First-principles data

SCAN predicts that HfZr2TiS4O4 [C2] (remark: doubtful: it includes the strain energy of another functional's geometry) has a mixing enthalpy with respect to C222 HfZr2TiO8 and C222 HfZr2TiS8 of 200.6 meV/atom.